Simulation summary

| Formula | Symmetry | Method | Remark | Enthalpy of mixing ΔH_mix from the I-4m2 end members CdHg4S2Se3 and ZnHg4S2Se3 [meV atom⁻¹] |
|---|---|---|---|---|
| CdHg8S4Se6Zn | C222 | DFT (PBEsol) | doubtful: it relaxed to a cell whose proportions differ from the given one's by over 8% | -2.724 |